First-principles data

CuRhSr2O6, thin film exposing the (100) face, about 10 Å thick, with N for the outermost O by PBEsol → D(E) averaged from about 0.2 eV below to about 0.2 eV above E_F 0.387 states/eV per atom, spin polarization near E_F -15.97 %, largest on-site spin moment 1.205 Bohr magnetons
CdFr2Te2 [Ibam, orthorhombic], Cu on the Cd site, 1 in 6 by PBEsol → calculated maximum gap around the Fermi energy 1.227 eV, calculated E_gap (HOMO-LUMO) 0.035 eV
PbSrH6 [R-3, rhombohedral] by PBEsol (remark: doubtful: two programs disagree under PBEsol) → extinction coefficient κ (λ = 589 nm) 1.496
Y8C3NS4 [R-3m, rhombohedral], neutral Y self-interstitial, 32-atom cell by HSE12 → D(E) averaged from about 0.4 eV below to about 0.4 eV above E_F 0.166 states/eV per atom